Computed values

fcc Pt(110)/rhombohedral LaAlO3(10-14) stack, fit 2; r2SCAN+rVV10; shortest distance across: 1.99 Å; interface dipole: 0.879 eV
tetragonal lead magnesium oxide PbMg2O4 in P4122; DD-r2SCANH with spin-orbit coupling; excess of the least direct gap over the band gap by DD-r2SCANH: 0.00 eV